Calculated properties

CH3C(O)2CHC(CH2)O* dissociation to CH3C(O)2CHC(CH)O* + H* at the (10-15) surface of ruthenium | harmonic transition-state theory on optB88-vdW//rev-vdW-DF2 (remark: the same calculation in rev-vdW-DF2 missed its lab check on barriers) | log10 k_fwd (s⁻¹) at 200 °C: 1.9 | log10 k_fwd (s⁻¹) at 300 °C: 3.9 | log10 k_fwd (s⁻¹) at 400 °C: 5.3 | lg(k_rev/s⁻¹) at 300 °C, site-normalised, unit coverages: 6.5
one rhodium atom incorporated on the molybdenum sublattice of tetragonal MoSi2 at 5.0 Å below the silicon-terminated (112) face | r²SCAN+rVV10 on rescaled rev-vdW-DF2 geometries (remark: the same calculation in rev-vdW-DF2 missed its lab check on pure metals) | substitution energy of Rh for Mo relative to bulk Rh and bulk Mo: 0.61 eV
amorphous InGaZnO_x (In/Ga/Zn molar ratio 1/1/2), O atom (bonded to 1 In, 1 Ga and 2 Zn; 2.46 Å from the defect) at interstitial H (charge +1; as a hydroxyl; nearest metals Zn at 2.3 Å, In at 2.6 Å, In at 2.8 Å, Ga at 2.8 Å and Zn at 3.3 Å) | LAK on r²SCAN geometries (remark: such values missed their lab check; a learned potential made the glass) | ¹⁷O NMR quadrupolar coupling parameter C_Q: -3.52 MHz
gas-phase reaction ZrCl3(NiPr2) → ZrCl3 + NiPr2 | a collision-limit estimate on ωB97M(2)//PBE0-D3(BJ) (remark: not checked against measurements) | upper bound on log10(k∞/s⁻¹) at 200 °C: -23.1 | upper bound on log10(k∞/s⁻¹) at 300 °C: -15.6 | upper bound on log10(k∞/s⁻¹) at 400 °C: -10.3
gas-phase dissociative ionization e⁻ + MeNH2 → CH2NH2⁺ + H + 2 e⁻, parent molecule: methylamine | ωB97M-V//ωB97X-D3(BJ) | thermochemical threshold at 0 K: 10.13 eV
bare Cu(111), reaction [C4H4N]* + Hf(NMe2)4 → NMe2* + [C4H4N]Hf(NMe2)3* (Hf(NMe2)4 = tetrakis(dimethylamido)hafnium) at a full inhibitor layer of pyrrole (bound by pyrrole → C4H4N* + ½ H2; 4.0 per nm²), 1.48 nm² cell, gas at 10 Pa | transition-state theory on r²SCAN+rVV10 (remark: not checked against measurements; a product has no bond to the surface, and might desorb; the product can fall back, so it assumes a further step that takes 1 s; with estimated vibrations) | log10 of the net rate per site in s⁻¹ at 150 °C, ignoring competing reactions: -18.3 | log10 of the net rate per site in s⁻¹ at 250 °C, ignoring competing reactions: -16.8 | log10 of the net rate per site in s⁻¹ at 350 °C, ignoring competing reactions: -17.0
amorphous InGaZnO4 of low density (5.53 g/cm³), In atom (bonded to 5 O at 2.08 to 2.17 Å), defect-free, quenched sample 6 | HSE06 on r²SCAN geometries (remark: such values missed their lab check, which had only other elements; a learned potential made the glass; the sign means little, as η is near 1) | C_Q (e²qQ/h) of ¹¹⁵In: 135 MHz
S substituting for Al at the Σ11 (113)[1-10] symmetric tilt grain boundary in L12 Al3Sc, areal solute density 0.9 atoms/nm² | r²SCAN | minimum S–Sc separation: 2.47 Å | minimum S–Al separation: 2.64 Å | net Bader charge of the S solute atom: -1.53 e | change in grain boundary normal expansion with respect to the clean boundary: 0.02 Å
CuAu-I ordered GaInAs2, Zn_{Ga} center, In and Ga in alternate (001) planes (the real alloy is mostly random), charge -1, atom: As with 1 Ga at 2.44 Å, 1 Zn at 2.47 Å and 2 In at 2.60 Å, 2.5 Å from the defect | r²SCAN ΔSCF (remark: such values missed their lab check; one k-point can split like atoms by about 0.3 eV) | As 3d core-level shift relative to the perfect crystal: -0.47 eV | initial-state As 3d binding-energy shift with respect to the pristine crystal: -0.49 eV | screening contribution to the As 3d binding-energy shift with respect to the pristine crystal: 0.02 eV
MoOCl3 bound to the (001) face of β-Mo2N terminated by both molybdenum and nitrogen | rev-vdW-DF2 (remark: this method missed its lab check) | adsorption energy (negative values indicate binding): -5.67 eV | formation energy (reference phases: Mo(s), HCl(g), H2O(g), H2(g)): -6.10 eV
zincite (zinc oxide), Ti_{Zn} center | HSE06 + a hydrogenic model with r²SCAN's band mass (remark: less sure for a partly filled d or f shell; the host's gap may be too narrow; this method missed its lab check) | (+/2+) CTL above the VBM: 2.41 eV | (+/2+) CTL below the CBM: 0.13 eV | (0/+) CTL above the VBM: 2.51 eV | (0/+) CTL below the CBM: 0.03 eV
tetragonal (P42/nmc) HfO2 with Y on 6.25% of the cation sites and compensating vacancies on 1.56% of the O sites, clamped to the polar phase's (111) plane at +1% biaxial strain, in its own lowest orientation, one quasi-random Hf30Y2O63 cell | r²SCAN+rVV10 (remark: this method missed its lab check; the tetragonal cell is distorted, and is tetragonal only on average) | mean static dielectric constant at fixed strain: 49.4 | out-of-plane static dielectric constant (constant strain, fourfold axis ~55° from the surface normal): 30.5 | smallest principal static relative permittivity, strain-clamped: 19.0 | second-largest principal static permittivity at constant strain: 36.9 | greatest principal value of the static relative permittivity tensor at zero strain change: 92.2
gas-phase dissociative electron attachment e⁻ + ZrCl3(OtBu) → ZrCl3 + OtBu⁻ | ωB97M-V//ωB97X-D3(BJ) (remark: not checked against measurements) | thermochemical threshold at 0 K: 3.36 eV
Σ43 (335)[1-10] symmetric tilt grain boundary in fcc Al | r²SCAN (remark: this method missed its lab check) | GB energy: 0.563 J/m2 | excess volume per unit area: 0.28 Å
wurtzite CdSe in P63mc, Ge on Cd's site | HSE (remark: this charge state isn't settled) | Ge–Se nearest-neighbour bond length for charge +2: 2.40 Å | magnitude of the Ge displacement from its lattice site for defect charge +2: 0.01 Å
α-cristobalite SiO2(101) surface with 2.4 OSi(CH3)3 and 2.4 OH groups per nm², surface Si atom (bonded to O and 2 C, and to O of the adsorbate; 1.2 Å below the adsorbate-free surface's top heavy atom) beside reacted O3 (turned into CH3O3 (with CH3 from the slab, on Si)), surface concentration Γ = 0.61 nm⁻² | r²SCAN+rVV10 (remark: one of several forms of this termination; other products may be lower) | r(Si-O): 1.64 Å | length of the shortest silicon–carbon bond: 1.84 Å | length of the longest silicon–carbon bond: 1.85 Å | Si–O bond length to the adsorbate: 1.69 Å
isolated neutral Ba–Lu diatomic system, unrestricted formalism, lowest electronic state obtained | scalar-relativistic MP2 (remark: unlike r2SCAN's) | net unpaired electron count at an internuclear distance of 1.3 Å: 1 | net unpaired electron count at an internuclear distance of 1.4 Å: 3 | net unpaired electron count at an internuclear distance of 1.5 Å: 3 | net unpaired electron count at an internuclear distance of 2.6 Å: 1
the reaction SiHOC(CH3)(CHC(CH3)(O))* → acac* + SiH* on Si-terminated CoSi2(111), acac: acetylacetonate | rev-vdW-DF2 (remark: the barrier may be too low, as DFT didn't follow the whole path) | O-Si separation at the saddle point for the dissociating bond: 2.48 Å | modulus of the imaginary harmonic frequency of the transition structure on a rigid slab: 103 1/cm | net Bader charge of the adsorbate at the transition state: -1.68 e | change in forward activation energy on including zero-point energy: -0.05 eV
gallium nitride in P6_3mc, hexagonal, Cd_Ga at the (0001) I2 stacking fault, net charge -1 e | r²SCAN (remark: not checked against measurements) | dopant segregation energy at the site closest to the fault plane, taken from the side of the polar fault with the lower dopant energy, negative values meaning segregation is favored: 0.085 eV | dopant segregation energy at the most favorable site near the fault, taken from the side of the polar fault with the lower dopant energy, negative values meaning segregation is favored: 0.022 eV
a bilayer of α-In2Se3-type Ga2S3 (fourfold side down) on α-In2Se3-type Ga2S3 (fourfold side up) in AcBbA CbBaC stacking, sites lettered from the bottom, anions in capitals | optB86b-vdW (remark: not checked against measurements; sensitive to the choice of valence shells) | energy relative to AcBbA BaAcB stacking: -2.50 meV per unit cell | van der Waals gap (distance between facing atomic planes): 3.101 Å
SiCl2SiCl3 adsorbed on the (10-12) facet of TaSi2 with Si as the terminating layer | rev-vdW-DF2 (remark: this method missed its lab check) | ΔEf (vs. HCl(g), SiH4(g), H2(g)): -5.17 eV
wurtzite GaN alloyed with Be and Ti at 12.5% and 12.5% of the cation sites, respectively, fully relaxed Ga36Be6Ti6N48 supercell, one special quasi-random structure | GGA-PBEsol (remark: not checked against measurements) | a lattice parameter: 3.157 Å | cell length c: 5.093 Å
Nb segregant at the Ta-terminated Mo(110)/WC-type TaN(0001) coincidence interface, solute coverage 1 atom per 1.05 nm², 15:14 coincidence cell, 0.4° rotation, TaN strained 1.4% and -0.7% | r²SCAN (remark: not checked against measurements; an idealized interface, with no sites tried inside the TaN) | segregation energy at the most stable site, relative to a substitutional site in bulk Mo (negative = favorable segregation): 0.04 eV
sapphire (aluminum oxide), C_{i} center, charge +1, spin 1/2, about C1 symmetry, nucleus: Al with 5 O at 1.80 to 2.06 Å and 1 C at 1.86 Å, 1.86 Å from the atom with the most spin | r²SCAN on HSE06 geometries (remark: this charge is never the stable one) | quadrupole coupling constant CQ(²⁷Al): -18.8 MHz | ∫(ρ↑ − ρ↓) dV over the atom's Voronoi cell: 0.004 electrons